crystal	space group	theory	result
OsBr2Cl2	Cmmm	r2SCAN+rVV10	Neel temperature 37 K; mean field temperature 50 K; Curie Weiss temperature -95 K; magnon bandwidth 19 meV; fastest magnon speed 12 km/s
Hf2PdGa	Amm2	r2SCAN meta-GGA	interband ε2 (3 eV) 11; interband ε2 (5 eV) 10
CaZn10In	Pmmm	r2SCAN meta-GGA	colour CIELAB (L*) 89; colour CIELAB (a*) 2; colour CIELAB (b*) -1; colour CIELAB (C*) 2
CoPd	Pmma	r2SCAN meta-GGA	states at the Fermi level 0.64 per eV per atom
PbFe(BO3)2	R-3	r2SCAN+U	computed band gap with spin-orbit coupling 0.00 eV
TaAlGe	C2/c	r2SCAN meta-GGA	electrons per atom (filled shells, Ta 5d) 4.3; band centre from the Fermi level (filled shells, Ta 5d) -2.19 eV; electrons per atom (filled shells, Al 3p) 2.1; band centre from the Fermi level (filled shells, Al 3p) -3.47 eV; electrons per atom (filled shells, Ge 4s) 1.3; band centre from the Fermi level (filled shells, Ge 4s) -8.74 eV
C14H24AuKN2O6S2	P-1	r2SCAN+rVV10	mean Bader charge (S) 0.23 e
TaTeS	P2_1/m	r2SCAN+rVV10	elastic constant (C44) 18.1 GPa; elastic constant (C55) 7.3 GPa; elastic constant (C66) 50.2 GPa; elastic constant (C15) -1.3 GPa; elastic constant (C25) -4.3 GPa; elastic constant (C35) 4.0 GPa
KVOF3	C2/m	r2SCAN+U	elastic constant (C46) 0.8 GPa
C10H14MnN4O8	P-1	r2SCAN+rVV10	mean electron effective mass 3.20 electron masses
Cs3Cd2SnF9	P-3m1	r2SCAN meta-GGA	mean Bader charge (Cs) 0.91 e; mean Bader charge (Cd) 1.48 e; mean Bader charge (Sn) 1.66 e; mean Bader charge (F) -0.82 e
SmPt4In	F-43m	r2SCAN meta-GGA	electrons per atom (filled shells, In 5p) 1.8; band centre from the Fermi level (filled shells, In 5p) -4.18 eV
Y2Fe5B4	Fmmm	r2SCAN meta-GGA	net magnetic moment 0.46 μB per atom
Rh5Ge3	Pbam	r2SCAN meta-GGA	formation energy -0.47 eV per atom
FrBrF4	Immm	r2SCAN meta-GGA	r2SCAN gap without the coupling 3.85 eV
Pd6Ag2Ge	P-62m	r2SCAN meta-GGA	nearest neighbours (Pd–Ge) 2.51 Å; nearest neighbours (Pd–Ag) 2.76 Å